Crystal; Symmetry; Theory; Remark; Energy of mixing from SrTiO3 and MgTiO3 in the Pm-3m structure [meV/atom]
SrMgTi2O6; Fm-3m; r2SCAN meta-GGA; doubtful: the cell and its end members may not have kept one structure; 8.157